DFT results

formula  space group  theory  Seebeck coefficient S$_a$ of the undoped material at 900 K [μV K⁻¹]  intrinsic Seebeck coefficient along the b axis at 900 K [μV K⁻¹]  Seebeck tensor component S$_{cc}$ at 900 K without doping [μV K⁻¹]
barium copper sulfide BaCu$_2$S$_2$  No. 62  r2SCAN with spin–orbit coupling  -342  -345  458